Computed values

Task: estimate the rev-vdW-DF2 result for atomic N adsorbed on clean Ru(0001) (at an adsorbate coverage of 0.99 per square nanometre) (remark: the same calculation in r2SCAN+rVV10 missed its lab check).
Answer: adsorption energy (negative if bound) -6.38 eV and adsorption energy (against half a free N2 molecule) -1.22 eV

Q: What does LAK give for H_i in the Mo(110)-electrode/amorphous SiO2/Mo(110)-electrode stack with 1.8 nm⁻² of excess O (3.8 angstrom beneath interface no. 1 within the electrode, 8.9×10¹³ per square centimetre) (remark: one site in one model; includes a wider rearrangement of the stack; not checked against measurements)?
A: The formation energy at the electrode's Fermi level (against H2 molecules) is 0.34 eV.

Task: estimate the r2SCAN on r2SCAN+rVV10 geometries result for a surface Mo atom (bonded to 10 Mo, and to Zn of the adsorbate; level with the adsorbate-free surface's top heavy atom; one of 3 alike) beside the adsorbed product of the step ZnEt2 → ZnEt* + Et* on bare Mo(110) (coverage 0.89 per nm²) (remark: the product may have lower forms).
Answer: Bader charge of Mo (ground state) -0.03 e, Bader charge of Mo (with the core hole, counting its charge) -0.48 e and range of the initial-state Mo 3d5/2 shifts over the like atoms (highest less lowest) 0.07 eV

Q: What does HSE06 on r2SCAN+rVV10 geometries give for m-phase HfO2 (P21/c) containing yttrium at 6.25% and tantalum at 6.25% of all cations (coherent with the (001) plane of the polar phase at 0% biaxial strain, in its own most stable orientation, one SQS supercell (Hf28Y2Ta2O64)) (remark: not checked against measurements)?
A: The calculated band gap (counting any defect levels) is 5.33 eV.